DFT results

Crystal	Space group	Theory	Shortest In–I distance [angstrom]	Shortest Na–I distance [angstrom]	Shortest Cs–I distance [angstrom]
Cs2NaInI6	Fm-3m	r²SCAN+rVV10	2.90	3.07	4.23